DFT results

Compound	Symmetry	System	Functional	Longest distance from Rb to its first shell of neighbours [Å]	Change in volume [%]
InLi2RbBr5Cl	P1	P = 4 GPa	r²SCAN	3.240	-17.06